First-principles data

TM gives the (101) NbRh surface (P4/mmm) (9.1 Å film) (remark: doubtful: it includes the strain energy of another functional's geometry) a specific surface energy of 2.7 J m⁻².

PBEsol predicts that the (010) Ti6CoCu5 surface (Cmm2) (6.5 Å film) has a WF of 4.3 eV.

vdW-DF-cx gives Ge2SnClF7 (Cm) a mixing enthalpy with respect to C2/m Ge2SnF8 and C2/m Ge2SnCl8 of 25.33 meV atom⁻¹.

HSE06 gives Pb at the Sr position in Sr6TaO8 (Fm-3m) (1 in 12) an average DOS within approximately ±0.4 eV of the Fermi level of 0.015 states/eV per atom.